Calculated properties

crystal, symmetry, case, functional, result
SrCu2O2, C2/m, -, DFT-r2SCAN, net moment 0.00 μB per atom
Mg2TlSn2As5, P1, (010) face, DFT-r2SCAN, surface energy 0.60 J/m²